zinc-blende GaAs (F-43m), F on As's site, charge +1, spin 1/2, about Cs symmetry, nucleus: As with 4 Ga at 2.45 Å, 6.19 Å from the atom with the most spin, mean of 2 alike by HSE06 (remark: this charge is never the stable one; rough, as it's sensitive to the k-mesh) → quadrupole coupling constant e²qQ/h of ⁷⁵As -3.28 MHz, η_Q 0.56